{"formula": "CuAl₂", "sg": "I4/mcm", "case": "V(Cu)", "xc": "r2SCAN + dilute-defect thermodynamics", "remark": "not checked against measurements", "effective E_f of the defect in stoichiometric material at low T [eV]": 0.88}
{"formula": "ScSi", "sg": "Cmcm", "case": "Siᵢ", "xc": "RPBE + dilute-defect thermodynamics", "remark": "not checked against measurements", "effective E_f of the defect in stoichiometric material at low T [eV]": 3.06}